Computed values

| Formula | Space group | Method | Remark | Result | expt. |
|---|---|---|---|---|---|
| CeReFeB6 | Imm2, #44 | DFT-r2SCAN | - | bulk modulus B0 262 GPa | - |
| LiAuF4 | P21/c, #14 | DFT-r2SCAN | - | E_form -1.91 eV per atom | - |
| Sc2Pt | I4/mcm, #140 | DFT-PBE | - | mass per unit volume 7.56 g cm⁻³; E_coh per atom 5.46 eV per atom; D(EF) 1.69 per eV per atom | - |
| K2Li2TiS4 | Ccce, #68 | HSEsol | - | atomic volume 22.7 Å^3/atom | - |
| NbCo | Pm-3m | DFT-r2SCAN | - | atomic volume 14.6 Å^3/atom | - |
| BaSn2S4 | Ama2 | DFT-r2SCAN | - | E_form -1.07 eV per atom | - |
| LaTh2O4N | R3m, #160 | DFT-HSE06 | - | calculated smallest direct gap 4.17 eV | - |
| SrY2S4 | Cmcm, #63 | DFT-HSE06 | - | calculated E_gap 2.28 eV | SrY2S4 (orthorhombic, Pnma): band gap 3.1 eV |
| SrFe2O4 | P21/m, #11 | r2SCAN+U | - | magnetic moment 0.00 μB per atom | - |
| Ca4ScSbSe4 | I4/m, #87 | vdW-DF3-opt2 | - | mass per unit volume 4.19 g cm⁻³; energy above the lowest-energy combination of other phases 74 meV per atom | - |
| Sr3Dy2O6 | R-3c | DFT-HSE06 | 4f levels left out | calculated smallest direct gap 5.07 eV | - |
| CsCu4Sb2 | R-3m, #166 | r2SCAN+rVV10 | - | E_form -0.16 eV per atom | - |